First-principles data

Task: estimate the r2SCAN ΔSCF on r2SCAN+rVV10 geometries result for a surface Al atom (bonded to 3 O, and to C of the adsorbate; 0.1 Å below the adsorbate-free surface's top heavy atom) beside reacted ZnEt2 (split into C2H5Zn (on O) and C2H5 (on Al)) on pristine am-Al2O3 surface (θ = 0.90 nm⁻²) (remark: its lab check passed, but had no case like this; one small patch, and a learned potential made the glass; its calibration, in a metal, may not carry over; other products may be lower).
Answer: E_B(Al 2p3/2) (adsorbate-free surface E_vac = 0, calibrated to one experimental line) 79.09 eV